Computed values

We ran DFT (PBEsol) on BeCd3S2Se2 (P3m1) (+0.5% biaxial strain in the (11-20) plane) and found that its hole mass (harmonic mean over directions) is 0.344 m_e, its energy relative to the unstrained cell is 0.269 meV/atom and its mean in-plane stress, positive in tension is 0.472 GPa.

When ordered In0.25Al0.75P (R3m) (+1.5% biaxial strain in the (10-10) plane, other dimensions held) is calculated with mBJ, the hole mass (harmonic mean over directions) is 0.427 m_e.

When AlB3N4 (Imm2) (at 3 GPa) is calculated with DFT-LDA (remark: doubtful), the hole mass (harmonic mean over directions) is 1.158 m_e.

We ran r2SCAN meta-GGA on Al3As2Ga3Sb4 (Cm) (-2.4% biaxial strain in the (100) plane) and found that its hole mass (harmonic mean over directions) is 0.204 m_e, its energy relative to the unstrained cell is 13.32 meV/atom and its mean in-plane stress, positive in tension is -3.365 GPa.

When InGa3S4 (P3m1) is calculated with PBE+D3(BJ), the hole mass (harmonic mean over directions) is 0.353 m_e.

When GeIn2O7Si (Cm) (+1.2% biaxial strain in the (001) plane) is calculated with DFT (PBE) (remark: doubtful), the hole mass (harmonic mean over directions) is 1.611 m_e.

When S2SeZn3 (P3m1) (+4.5% biaxial strain in the (0001) plane) is calculated with r2SCAN meta-GGA, the hole mass (harmonic mean over directions) is 0.417 m_e, the energy relative to the unstrained cell is 35.45 meV/atom and the mean in-plane stress, positive in tension is 5.849 GPa.

When ordered Cd0.25Mg0.75S0.625Se0.375 (P3m1) is calculated with DFT (PBEsol), the hole mass (harmonic mean over directions) is 0.432 m_e.

We ran r2SCAN meta-GGA on BaO5Ti2 (C2) (-1.2% biaxial strain in the (100) plane) and found that its hole mass (harmonic mean over directions) is 2.580 m_e.

We ran rVV10 on GeSb2Te7Y2 (P3m1) and found that its hole mass (harmonic mean over directions) is 0.324 m_e.

We ran r2SCAN meta-GGA on SiSn (F-43m) and found that its hole mass (harmonic mean over directions) is 0.110 m_e, its shear modulus (Hill average) is 42.29 GPa, its Young's modulus (Hill average) is 103.9 GPa, its elastic constant C11 is 104.7 GPa and its elastic constant C12 is 43.22 GPa.

We ran DFT (PBE) on a sheet of WSeTe (-1% biaxial strain in its plane) and found that its hole mass (harmonic mean over directions) is 0.553 m_e, its energy relative to the unstrained cell is 2.635 meV/atom and its mean in-plane stress, positive in tension is -1.264 N/m.

When ordered Hf0.5Ti0.5O2 (I-4m2) is calculated with DFT (PBEsol), the hole mass (harmonic mean over directions) is 2.463 m_e.

We ran WC on BaMg2P2 (P-3m1) (+2.25% biaxial strain in the (0001) plane, other dimensions held) and found that its hole mass (harmonic mean over directions) is 0.318 m_e, its energy relative to the unstrained cell is 9.384 meV/atom and its mean in-plane stress, positive in tension is 2.692 GPa.

When ordered Ba0.5Sr0.5TiO3 (Pm) (+2.4% biaxial strain in the (100) plane) is calculated with TPSS, the hole mass (harmonic mean over directions) is 1.211 m_e.

When MgTiO3 (P4mm) is calculated with DFT-LDA (remark: doubtful), the hole mass (harmonic mean over directions) is 1.523 m_e.

We ran DFT (PBEsol) on Al2BaO6Sn (R32) (remark: doubtful: the gap is so narrow that the bands may be inverted) and found that its hole mass (harmonic mean over directions) is 1.127 m_e.

We ran GLLB-SC on C6Si5Sn (P3m1) and found that its hole mass (harmonic mean over directions) is 0.676 m_e.

When ordered W0.5Mo0.5SSe (P-6m2) (-1% uniaxial strain along [1-100]) is calculated with DFT (PBE), the hole mass (harmonic mean over directions) is 0.773 m_e.

When AlO6Sc3 (R-3) is calculated with LAK (remark: doubtful), the hole mass (harmonic mean over directions) is 2.819 m_e.

We ran DFT (PBEsol) on ordered Cd0.4Mg0.6Se0.6Te0.4 (R3m) and found that its hole mass (harmonic mean over directions) is 0.305 m_e.

When ordered Sn0.25Ge0.75Se (Pm) (-3.6% uniaxial strain along [010]) is calculated with DFT-LDA, the hole mass (harmonic mean over directions) is 0.329 m_e.

We ran DFT (PBEsol) on Cl6CsRbTi (F-43m) (remark: doubtful) and found that its hole mass (harmonic mean over directions) is 1.713 m_e.

When zincblende Si0.5Ge0.5 (+2% uniaxial strain along [111]) is calculated with r2SCAN meta-GGA, the hole mass (harmonic mean over directions) is 0.156 m_e, the energy relative to the unstrained cell is 4.567 meV/atom and the uniaxial stress, positive in tension is 3.465 GPa.